{"compound": "Y₂Te₃ (yttrium telluride)", "space_group": "Fddd", "system": "(010)-oriented surface, 12.1-Å-thick slab", "method": "HISS", "calculated bandgap [eV]": 1.78}
{"compound": "intermetallic Ru₂PtNiAl₄", "space_group": "P4mm", "method": "DFT-PBEsol", "electronic DOS in a window of about ±0.2 eV centered on the Fermi energy [states/eV per atom]": 0.414, "G_H [GPa]": 96.71, "E_VRH [GPa]": 250.2, "elastic stiffness c11 [GPa]": 286.4, "elastic stiffness c12 [GPa]": 171.5, "elastic stiffness c13 [GPa]": 138.0}
{"compound": "TaAs₂ (tantalum arsenide)", "space_group": "C2/m", "system": "(010)-oriented surface, 10.1-Å-thick slab", "method": "DFT-PBEsol", "E_surf [J/m^2]": 1.87}
{"compound": "AgGaP2S6", "space_group": "C2", "system": "sheet, 1 layer", "method": "HSE06+D3", "cleavage energy [J/m^2]": 0.22}